Calculated properties

cubic InSb (#225), lattice fixed to that of InAs
functional: DFT (r2SCAN)
bulk modulus: 138 GPa
experiment: unstrained InSb (zincblende, F-43m): bulk modulus 47 GPa